Simulation summary

## Sn2PtS6 (P-3m1), on the lattice of Sn2PtSe6
HISS results
calculated band gap: 1.68 eV

## ordered MgVI₁.₅Br₂.₅ (Cm, No. 8)
SCAN0 results
remark: not the ground state
magnetization M: 0.50 μ_B/atom

## YPdZnSi₂ (I4̄m2, No. 119)
DFT (PBEsol) results
electron-phonon resistivity at 300 K: 12.0 uOhm cm

## Y4ZnGe3 (P4/mmm)
hybrid DFT (HSE06) results
D(E) averaged from about 0.2 eV below to about 0.2 eV above EF: 0.556 states/eV per atom